Simulation summary

r2SCAN meta-GGA predicts that La2ScGa (P21/m) has a quadrupole coupling size (Ga) of 6.88 MHz and a highest NQR line (Ga) of 3.47 MHz.
r2SCAN+U gives KNpPuBr6 (P-31c) a quadrupole coupling size (Br) of 56.4 MHz and a highest NQR line (Br) of 28.7 MHz.
r2SCAN meta-GGA predicts that Ti3NiPt2GaAl2 (Amm2) has a quadrupole coupling size (Ga) of 17.4 MHz, a highest NQR line (Ga) of 8.88 MHz, a field gradient Vzz (Al) of 1.22 ×10²¹ V/m², a field gradient's asymmetry (Al) of 0.33, a quadrupole coupling size (Al) of 4.32 MHz and a highest NQR line (Al) of 1.27 MHz.
r2SCAN meta-GGA predicts that KLi2SrH5 (P4/mmm) has a quadrupole coupling size (Li) of 0.014 MHz, a highest NQR line (Li) of 0.007 MHz, a field gradient Vzz (Sr) of -0.93 ×10²¹ V/m², a field gradient's asymmetry (Sr) of 0.00, a quadrupole coupling size (Sr) of 6.85 MHz and a highest NQR line (Sr) of 1.14 MHz.
r2SCAN meta-GGA predicts that LiBaGaAs2 (C2/m) has a quadrupole coupling size (Ba) of 30.6 MHz, a highest NQR line (Ba) of 16.3 MHz, a field gradient Vzz (Ga) of -2.14 ×10²¹ V/m², a field gradient's asymmetry (Ga) of 0.01, a quadrupole coupling size (Ga) of 8.85 MHz and a highest NQR line (Ga) of 4.43 MHz.
r2SCAN meta-GGA gives CaSO3 (P21/c) a quadrupole coupling size (S) of 35.1 MHz and a highest NQR line (S) of 17.6 MHz.
r2SCAN meta-GGA predicts that Sr2Zn3Al4Ge (P-4m2) has a quadrupole coupling size (Ge) of 35.2 MHz and a highest NQR line (Ge) of 5.87 MHz.
r2SCAN+rVV10 gives HfZr2S6 (C2/m) a quadrupole coupling size (Zr) of 2.60 MHz and a highest NQR line (Zr) of 0.781 MHz.
r2SCAN+rVV10 predicts that Rb2NaTlAs2 (Ibam) has a quadrupole coupling size (As) of 146 MHz and a highest NQR line (As) of 73.1 MHz.
r2SCAN meta-GGA gives RbAu4In2 (I4/mcm) a quadrupole coupling size (In) of 263 MHz and a highest NQR line (In) of 43.1 MHz.
r2SCAN+U gives NaCoInF6 (P-31c) a quadrupole coupling size (Co) of 98.0 MHz, a highest NQR line (Co) of 21.0 MHz, a field gradient Vzz (In) of 6.69 ×10²¹ V/m², a field gradient's asymmetry (In) of 0.00, a quadrupole coupling size (In) of 125 MHz and a highest NQR line (In) of 20.8 MHz.
r2SCAN meta-GGA gives Sc2ZrGa6 (P6/mmm) a quadrupole coupling size (Zr) of 21.0 MHz, a highest NQR line (Zr) of 6.31 MHz, a field gradient Vzz (Ga) of 3.46 ×10²¹ V/m², a field gradient's asymmetry (Ga) of 0.03, a quadrupole coupling size (Ga) of 14.3 MHz and a highest NQR line (Ga) of 7.15 MHz.
r2SCAN meta-GGA gives AuInGeS3 (Cmcm) a quadrupole coupling size (Ge) of 50.0 MHz and a highest NQR line (Ge) of 8.21 MHz.
r2SCAN+U predicts that Sr2CaNpO6 (P21/c) has a quadrupole coupling size (Ca) of 0.659 MHz and a highest NQR line (Ca) of 0.128 MHz.
r2SCAN meta-GGA gives Sc2CoRu5B2 (P4/mbm) a quadrupole coupling size (Co) of 8.48 MHz, a highest NQR line (Co) of 1.82 MHz, a field gradient Vzz (B) of 0.16 ×10²¹ V/m², a field gradient's asymmetry (B) of 0.38, a quadrupole coupling size (B) of 0.153 MHz and a highest NQR line (B) of 0.078 MHz.
r2SCAN meta-GGA gives Hf2Fe2CoRhAl2 (P-4m2) a quadrupole coupling size (Al) of 0.650 MHz and a highest NQR line (Al) of 0.172 MHz.
r2SCAN meta-GGA gives Ti4CP2N (P-3m1) a quadrupole coupling size (N) of 0.036 MHz and a highest NQR line (N) of 0.027 MHz.
r2SCAN+rVV10 gives CoN2Se2 (C2/m) a quadrupole coupling size (N) of 5.67 MHz, a highest NQR line (N) of 4.26 MHz, a field gradient Vzz (Se) of -19.4 ×10²¹ V/m² and a field gradient's asymmetry (Se) of 0.01.
r2SCAN meta-GGA predicts that ordered Ta0.5Nb0.5Au (Cmm2) has a quadrupole coupling size (Nb) of 21.4 MHz and a highest NQR line (Nb) of 3.57 MHz.
r2SCAN meta-GGA gives CaLaPt (Amm2) a quadrupole coupling size (La) of 51.0 MHz and a highest NQR line (La) of 10.1 MHz.
r2SCAN meta-GGA predicts that TiNiAs2 (Pnma) has a quadrupole coupling size (Ni) of 9.78 MHz and a highest NQR line (Ni) of 5.42 MHz.
r2SCAN meta-GGA predicts that Ba2MgPd4Ge3 (P-4m2) has a quadrupole coupling size (Mg) of 4.88 MHz and a highest NQR line (Mg) of 1.46 MHz.
r2SCAN meta-GGA predicts that Ca3TaAs3O (Pnma) has a quadrupole coupling size (O) of 0.084 MHz and a highest NQR line (O) of 0.022 MHz.
r2SCAN meta-GGA gives Mn2Pt3Zn (P4/mmm) a quadrupole coupling size (Zn) of 6.61 MHz and a highest NQR line (Zn) of 1.98 MHz.